First-principles data

With DFT (LDA), we obtain for an antiparallel ZrSe2 bilayer undergoing an interlayer translation from the AbC AcB to the AbC BaC registry (under +4% biaxial strain, stacking listed bottom to top, anions in uppercase) (remark: not checked against measurements) a 2D elastic constant C11 of one layer of 54.5 N/m and a 2D elastic constant C12 of one layer of 5.6 N/m. Calculations on the reaction Ru(tmm)(CO)3 → Ru(tmm)(CO)2* + CO* (Ru(tmm)(CO)3 = tricarbonyl(trimethylenemethane)ruthenium) at a full inhibitor layer of butanethiol (bound by BuSH → C4H9S* + ½ H2; 6.1 per nm²) on bare Co(0001) (1.47 nm² cell) with rev-vdW-DF2//r²SCAN+rVV10 (remark: not checked against measurements; other bonds change too; the inhibitors move aside, over an unknown barrier; the top may be a constrained point on the way into the layer) yield a transition-state energy (relative to the separated reactants) of 6.74 eV and a shift of the transition-state energy by the inhibitor (inhibited less uninhibited surface, each at its best site) of 9.15 eV. Calculations on a surface Hf atom (bonded to 6 O, and to O of the adsorbate; 1.6 Å below the adsorbate-free surface's top heavy atom; one of 2 alike) beside intact adsorbed Si(nPr)(OMe)3 on hydroxylated monoclinic HfO2(-111), with 2.3 terminal OH and 2.3 bridging OH per nm² (coverage 0.76 per nm²) with PBEsol ΔSCF on r²SCAN+rVV10 geometries (remark: its lab check passed, but had no case like this; less sure for a transition metal in a compound) yield a core-level Hf 4f7/2 binding-energy shift (relative to the substrate's own line) of 0.08 eV. Calculations on C2H5* dissociation into CH3* and CH2* on Ru(10-15) with rev-vdW-DF2 yield a C-C distance in the transition state (breaking bond) of 2.04 Å, a magnitude of the transition state's imaginary frequency (rigid slab) of 530 cm-1, a net Bader charge on the adsorbate in the transition state of -0.35 e and a zero-point correction to the forward barrier of -0.09 eV. With rev-vdW-DF2//r²SCAN+rVV10, we obtain for the reaction Hf(NMe2)4 → C8H23HfN4* + H* (by C-H scission; Hf(NMe2)4 = tetrakis(dimethylamido)hafnium) at a full inhibitor layer of aniline (bound by aniline → C6H6N* + ½ H2; 2.6 per nm²), less one molecule per cell, on bare Mo(110) (1.54 nm² cell) (remark: not checked against measurements) a transition-state energy (relative to the separated reactants) of -0.39 eV, an activation barrier (from the adsorbed state) of 0.48 eV, a shift of the transition-state energy by the inhibitor (inhibited less uninhibited surface, each at its best site) of 2.43 eV and a reaction energy (from the separated reactants to the adsorbed products) of -1.51 eV. With CCSD(T)//ωB97X-D3(BJ), we obtain for the gas-phase dissociative ionization e⁻ + GaEt2 → GaEt + C2H5⁺ + 2 e⁻ (remark: not checked against measurements) a thermochemical threshold energy at 0 K of 9.32 eV. Calculations on the gas-phase dissociative ionization e⁻ + ZrH2 → ZrH + H⁺ + 2 e⁻ with CCSD(T)//ωB97X-D3(BJ) (remark: not checked against measurements; a ground state's spin is unsure) yield a thermochemical threshold energy at 0 K of 16.67 eV. With HSE06 on r²SCAN geometries, we obtain for GaAs (F-43m) with Ge replacing 3.7% of the Ga atoms (8.1×10²⁰ cm⁻³) (neutral dopants on a regular lattice, r2SCAN cell of the dopant-free crystal, SOC off) (remark: this method missed its lab check) a computed change in the band gap (undoped host with as many electrons in jellium) of -0.040 eV, a rise of the absorption edge (undoped host with as many electrons in jellium) of 0.783 eV, an optical effective mass (undoped host with as many electrons in jellium) of 0.202 m_e and a unscreened plasma energy (undoped host with as many electrons in jellium) of 2.36 eV. With DFT-HSE06, we obtain for the In(Mo) defect in 3R-MoS2 in R3m (remark: a charge may not be stable; not checked against measurements) a lowest stable charge of -3 e. Calculations on PF adsorbed on Si-terminated PtSi(011) (axes b < a < c) with r²SCAN+rVV10//rev-vdW-DF2 (remark: the same calculation in rev-vdW-DF2 missed its lab check) yield a formation energy (against HF(g), PH3(g) and H2(g)) of -0.75 eV. Calculations on the Ti(Ga) defect in ZnInGaO4 in R3m (ordered structure, +1 charge state, defect concentration 1×10²⁰ cm⁻³, 300 K, RTA, electron-phonon scattering neglected) with HSE06 (partly with r²SCAN force constants) + T-matrix and Boltzmann transport (remark: the same calculation in r2SCAN missed its lab check on dopants that give free carriers; the defect's scattering is probably a little low; the real, disordered material conducts heat much less well) yield a phonon frequency (below which 50% of the heat is carried) of 1.8 THz and a phonon mean free path (below which 50% of the heat is carried) of 180 nm. With r²SCAN+rVV10, we obtain for a surface O atom (bonded to 3 In; 0.6 Å below the surface's top heavy atom; one of 9 alike) of fluorinated bixbyite-type In2O3(111) with 3.4 F atoms/nm² in bridge sites a shortest bond length O-In of 2.11 Å and a longest bond length O-In of 2.15 Å. With dielectric-dependent range-separated hybrid r²SCAN, we obtain for C on S's site beside a vacancy of S in the same plane in free-standing monolayer 2H-WS2 (remark: such values missed their lab check) a transition level above valence band (+1/0) of 0.12 eV, a transition level below conduction band (+1/0) of 2.81 eV, a transition level relative to the vacuum level (+1/0) of -6.32 eV, a transition level above valence band (0/-1) of 1.56 eV, a transition level below conduction band (0/-1) of 1.37 eV and a transition level relative to the vacuum level (0/-1) of -4.88 eV. Calculations on a Zn atom (bonded to 4 O; 3.88 Å from the defect) at an O vacancy (charge 0; the missing O was bonded to 4 Zn; nearest metals Zn at 1.4 Å, Zn at 1.7 Å, Zn at 2.1 Å, Zn at 2.5 Å and Zn at 3.6 Å) in amorphous InZnO_x (In/Zn = 1/5) with LAK on r²SCAN geometries (remark: such values missed their lab check; a learned potential made the glass; the sign means little, as η is near 1) yield a quadrupole coupling C_Q of ⁶⁷Zn of -8.6 MHz. With PBEsol on r²SCAN+rVV10 geometries, we obtain for a free-standing (001) film of 6 cation layers cut from polar orthorhombic (Pca21) Hf0.5Zr0.5O2 (polar axis c, Hf and Zr in alternate planes, with 2 H2O taken up on each face and 1 × (H⁺ taken off on the positive face and H⁺ added on the negative face) per 26 Å² cell) (remark: not checked against measurements) a surface energy (mean of both faces, relative to the crystal and free H2O at 0 K) of -0.29 J/m², an energy relative to the bulk monoclinic (P21/c) phase and free H2O at 0 K of -25.0 meV per cation and an energy of the crystal that it was cut from relative to the bulk monoclinic (P21/c) phase of 55.8 meV per cation. With DFT-r2SCAN, we obtain for the O atom (of those within 4 Å) whose 1s level changes most at an O vacancy (charge 0) in In-Ga-Zn oxide (amorphous, 1:3:6 metal atomic ratio) (remark: such values missed their lab check; a learned potential made the glass; some sites may ionize in a larger cell; some sites include a lasting rearrangement of the glass) a size of the quadrupole coupling C_Q of ¹⁷O (mean over 17 sites) of 3.96 MHz, a size of the quadrupole coupling C_Q of ¹⁷O (lowest of 17 sites) of 1.81 MHz, a size of the quadrupole coupling C_Q of ¹⁷O (highest of 17 sites) of 5.76 MHz, a scatter (1σ) of the size of the quadrupole coupling C_Q of ¹⁷O (over 17 sites) of 1.21 MHz, a size of the quadrupole coupling C_Q of ¹⁷O (mean over the 3 sites where it's bonded to 2 Ga and 1 Zn) of 5.07 MHz and a size of the quadrupole coupling C_Q of ¹⁷O (mean over the 6 sites where it's bonded to 1 Ga and 3 Zn) of 3.42 MHz. Calculations on CH3CNH(ads) on Rh(111) with r²SCAN+rVV10//rev-vdW-DF2 (remark: the same calculation in rev-vdW-DF2 missed its lab check; the slab's lower magnetic state isn't used) yield a formation energy (against CH4(g), NH3(g) and H2(g)) of 1.36 eV. Calculations on the reaction [C4H9S]* + Ru(EtCp)2 → EtCp* + [C4H9S]Ru(EtCp) (Ru(EtCp)2 = bis(ethylcyclopentadienyl)ruthenium) at a full inhibitor layer of butanethiol (bound by BuSH + OH* → C4H9S* + H2O; 5.6 per nm²) on model native oxide of Cu: Cu2O(100), bridging OH coverage 5.6 per nm² (cell footprint 1.43 nm²) with HSE06-D3(BJ)//r²SCAN+rVV10 (remark: not checked against measurements; a surface atom is drawn up, over an unknown barrier; an inhibitor lifts off the surface, over an unknown barrier; crowded by its periodic images; from a constrained structure, not a true saddle) yield an activation barrier (from the adsorbed state) of 6.87 eV. With ωB97M-V//ωB97X-D3(BJ), we obtain for gaseous Sn(OtBu) (name: (tert-butoxo)tin) a change in the cation's energy on relaxing from the neutral's geometry of -0.25 eV and a change in the anion's energy on relaxing from the neutral's geometry of -0.14 eV. Calculations on aqueous [Ga(H2O)5-OH2]³⁺ (before any attack on the bond shown by the dash) with ωB97M-V/SMD//B3LYP-D4 (remark: continuum solvation is poor at so high a charge) yield a Ga-O Wiberg bond order (bond to the leaving group) of 0.40, an intrinsic atomic orbital charge on the central Ga of 1.45 e, an intrinsic atomic orbital charge on the leaving O of -0.66 e, a HOMO energy of -13.334 eV and a LUMO energy (may be a diffuse state) of 0.027 eV. With HSE06 (partly with r²SCAN force constants) + T-matrix and Boltzmann transport, we obtain for the F(C) defect in 3C-SiC in F-43m (+3 charge state, 1 × 10²⁰ defects per cm³, excluding phonon scattering by free carriers) (remark: the same calculation in r2SCAN missed its lab check on dopants that give free carriers; the defect's scattering is probably a little low; rough, as a distortion around the defect is nearly unstable) a lattice thermal conductivity at 300 K (free paths limited by boundaries to 20 nm) of 31.5 W/(m K), a lattice thermal conductivity at 300 K (free paths limited by boundaries to 100 nm) of 71.5 W/(m K) and a lattice thermal conductivity at 300 K (free paths limited by boundaries to 1000 nm) of 120 W/(m K). With PBE0-D3(BJ), we obtain for gaseous ZrCp2(OH)2 a dipole moment of 1.19 D, a HOMO energy of -6.66 eV, a computed HOMO-LUMO gap of 6.34 eV, a zero-point energy of 512.4 kJ/mol, a standard entropy at 298 K of 470 J/(mol K) and a harmonic wavenumber of the strongest infrared band of 526 cm-1. Calculations on an isolated [100] wire in vacuum, 0.86 nm in diameter, of Pt in Fm-3m (15 atoms per unit cell) with r²SCAN on rescaled PBEsol geometries yield a density of states at the Fermi level of 1.26 states/(eV atom). With HSE06-D3(BJ)//r²SCAN+rVV10, we obtain for the reaction Si3H8(g) + H* → SiH3* + Si2H6(g) (exchange with a surface group; the molecule's Si atom gives one of its own H atoms to the leaving group, and takes the surface's) at a surface Si atom on H-terminated Si(001)-(2×1) (cell cross-section 2.36 nm² parallel to the surface) (remark: not checked against measurements) an activation barrier (from the adsorbed state) of 1.84 eV, a transition-state energy (relative to the separated reactants) of 1.18 eV, a reverse barrier (from the adsorbed products) of 1.89 eV and an overall barrier (largest rise from any state to a later one, desorption included) of 1.84 eV. With DFT-r2SCAN, we obtain for polar orthorhombic (Pca21) ZrO2 with Mg on 3.12% of the cation sites and compensating vacancies on 1.56% of the O sites ((111) film at -1% biaxial strain, one quasi-random Zr31MgO63 cell, uniform polarization reversal with oxygen crossing the cation planes, through Pbcm) (remark: not checked against measurements) a switching barrier of 131.3 meV per formula unit, an energy of the reversed state relative to the start, with the dopants left in place of 0.3 meV per formula unit and a spontaneous polarization (half the charge switched along c) of 65.9 μC/cm². With r²SCAN+rVV10, we obtain for the band of the Ge-H stretch of GeH bonded to three Ge (3 modes per cell) at the reacting site after the step Ge-H* + Hf(NMe2)4 → Ge-Hf(NMe2)3* + HNMe2 on hydrogen-terminated germanium (100)-(2×1) with one hydrogen atom at each end of every dimer (cell covering 1.3 square nanometres) (remark: the product may have lower forms) a mean length of the stretching bonds of 1.547 Å and a Cartesian force constant between the bond's two atoms (along the bond) of 14.6 eV/Å². Calculations on a Cl atom (in Cl3Hf; bonded to Hf) of the adsorbed product of the step HfCl4 → HfCl3* + Cl* on bare alpha-Al2O3 (0001) (coverage 0.73 × 10¹⁴ cm⁻²) with r²SCAN on r²SCAN+rVV10 geometries (remark: the product may have lower forms) yield a Bader charge of Cl (ground state) of -0.58 e, a Bader charge of Cl (with the core hole, counting its charge) of 0.12 e and an adsorbate's gain of Bader electrons with the core hole (which overstates the charge transfer) of 0.24. Calculations on the fifth transition state in the aqueous cleavage of the Si-O bond of Si(NH2)2(OH)-OSiH3 (a cluster model of silicon oxynitride) by acid hydrolysis with H3O⁺ (3 further explicit waters, etchant at 1 mol/L, associative path; at this point: 3 H transfers) with ωB97M-V/SMD//B3LYP-D4 yield a Si-O Wiberg bond order (bond to the leaving group) of 0.51, an intrinsic atomic orbital charge on the central Si of 1.79 e and an intrinsic atomic orbital charge on the leaving O of -0.99 e. With DFT-r2SCAN, we obtain for cleavage along the (211) plane of TiN in Fm-3m (remark: this method missed its lab check; r2SCAN probably overstates the clean faces' magnetism; leaves out plastic flow and lattice trapping) a Griffith mode-I fracture toughness (lowest over the crack front's directions) of 1.76 MPa m^0.5 and a Griffith mode-I fracture toughness (highest over the crack front's directions) of 1.78 MPa m^0.5. With ωB97M(2)//PBE0-D3(BJ), we obtain for the gas-phase reaction Se(OMe)2 + NH3 → Se(NH2)(OMe) + MeOH (remark: not checked against measurements; the barrier from the reactants' complex may be much higher) an activation enthalpy at 298 K (one step, from separated reactants) of 138.3 kJ/mol. With transition-state theory on CCSD(T)//PBE0-D3(BJ) with Lindemann falloff, we obtain for the gas-phase reaction AlHF2 → AlF + HF (remark: the same calculation in ωB97M-V missed its lab check on main-group rates) a log10 of the rate constant in s⁻¹ (300 °C, in 100 Pa of N2) of -16.8. With HSE06 on r²SCAN geometries, we obtain for a Ga atom (neighbours O at 1.86, 1.92, 1.92, 2.04 and 2.13 Å; nearest metal Ga at 3.01 Å; 4.83 Å from the defect) at an O vacancy holding two H (charge +1; as H2; the missing O was bonded to 3 Ga; nearest metals Ga at 1.7 Å, Ga at 2.6 Å, Ga at 2.8 Å, Ga at 2.9 Å and Ga at 3.4 Å) in amorphous GaZnO_x (Ga/Zn = 5/1) (remark: not checked against measurements; a learned potential made the glass; this method's Ga and In couplings were 30 to 70% too small in two measured radicals; the isotropic part lacks core polarization; this form is never the stable one in HSE06) an isotropic ⁶⁹Ga hyperfine coupling of 60.2 MHz, a principal ⁶⁹Ga hyperfine value (smallest in size) of 58.2 MHz, a principal ⁶⁹Ga hyperfine value (middle in size) of 58.4 MHz and a principal ⁶⁹Ga hyperfine value (largest in size) of 64.1 MHz.